DFT results

| crystal | space group | case | functional | remark | formation energy per atom [eV per atom] |
|---|---|---|---|---|---|
| Ba3Ta2O3S4 | P63 | - | r2SCAN | - | -2.4 |
| Na2PdS2 | Cmc21 | - | PBEsol | - | -0.9 |
| Ti3Se2Te4 | P-6m2 | - | rVV10 | - | -0.6 |
| Sc4RuPd2Zn | R-3m | - | r2SCAN+rVV10 | - | -0.7 |
| Ti5Pt4Al | P4/mmm | - | PBEsol | - | -0.8 |
| strontium zinc oxide | R-3m | - | MACE-MPA-0 (machine-learned potential) | - | -2.1 |
| Cu3Tl2SeS | R3m | - | r2SCAN | - | -0.2 |
| MgTlO6Br | P-31m | - | MACE-MPA-0 (machine-learned potential) | - | -0.5 |
| VMn3Se6 | R-3 | - | r2SCAN | - | -0.8 |
| TiMnS8 | P422 | - | PBEsol | - | -0.5 |
| TiMoSe2Te2 | C2/m | - | MACE-MPA-0 (machine-learned potential) | doubtful: it includes the strain energy of another functional's geometry | -0.6 |
| Al3In3P2As3Sb | Pmm2 | - | MS2 | doubtful: it includes the strain energy of another functional's geometry | -0.4 |
| ordered Hg0.2Zn0.8S0.6Se0.4 | Imm2 | - | LDA | doubtful: it includes the strain energy of another functional's geometry | -0.6 |
| RhGe4 | P3121 | - | r2SCAN+rVV10 | doubtful: it includes the strain energy of another functional's geometry | -0.1 |
| C20H8F2Mn2O8S2 | P-1 | - | r2SCAN+rVV10 | - | -0.5 |
| Ti2PdNi3Al2 | P3m1 | - | PBEsol | - | -0.6 |
| B3AlN3As | Pmm2 | - | SCAN+rVV10 | - | -0.8 |
| HfFeCoIn | F-43m | - | PET-OMat-S (machine-learned potential) | - | -0.2 |
| ZrP2O6Cl2 | P-3m1 | - | r2SCAN | doubtful: it includes the strain energy of another functional's geometry | -2.4 |
| SrMg2Sb2O8 | R-3 | - | MACE-MPA-0 (machine-learned potential) | - | -2.1 |
| Sc2MnRh3 | P-3m1 | - | RPA@PBEsol | doubtful: it includes the strain energy of another functional's geometry | -0.9 |
| ordered ScIn0.5Ga0.5O3 | R3 | ordered, space group R3, 33% unlike pairs | PBEsol | - | -2.6 |
| Nb3Ga4 | Immm | - | PBEsol | - | -0.2 |
| Ni2PdCuIn2 | P3m1 | - | r2SCAN | doubtful: it includes the strain energy of another functional's geometry | -0.2 |